Calculated properties

We ran r2SCAN on CaLaPdPt in Amm2 and found that its optical absorption per unit volume of a small spherical particle in water between 400 and 700 nm is 17 μm²/μm³ and its optical absorption per unit volume of a small spherical particle in water between 700 and 1350 nm is 7.7 μm²/μm³.